First-principles data

Sc2PdPt8Bi (I4/mmm) (middle pair) was studied in BEEF-vdW (remark: doubtful: it includes the strain energy of another functional's geometry), where its interaction energy of the pair (negative for attraction) equals 0.002 eV.